First-principles data

Crystal, System, Functional, Remark, Initial-state ΔBE(In 1s) vs. the In mean in the defect-free film [eV], Initial-state chemical shift of the In 1s XPS binding energy from the same atom's defect-free value [eV]
low-density amorphous InGaZnO₄ (4.75 g/cm³), "In atom (bonded to 6 O; 2.48 Å from the defect) at interstitial H (charge +1; as a hydroxyl; nearest metals Zn at 2.4 Å, In at 2.5 Å, Zn at 2.6 Å, Ga at 3.3 Å and Ga at 3.7 Å)", DFT (r2SCAN), "not checked against measurements; a learned potential made the glass; without the cell's charged background, about 0.2 eV higher per unit of positive charge; with the core hole its sign may differ", -0.11, 0.41